DFT results

| compound | symmetry | case | functional | result |
|---|---|---|---|---|
| Sn2ZrSe6 | P-31m, trigonal | - | rev-vdW-DF2 | volume 26.2 Å3/atom |
| Ni3Pt4Co3Mn2 | P2/m, monoclinic | +3% biaxial strain parallel to (001) | MACE-MPA-0 (machine-learned potential) | volume 13.4 Å3/atom |
| Al6PdCo5 | Cmmm, orthorhombic | +1.5% [010] uniaxial strain, lateral dimensions fixed | PET-OMat-S (machine-learned potential) | strain energy per atom 2.405 meV/atom; uniaxial normal stress (compression negative) 4.167 GPa |
| MnCa2Br6 | R-3, rhombohedral | - | DFT (LDA) | volume 27.9 Å3/atom |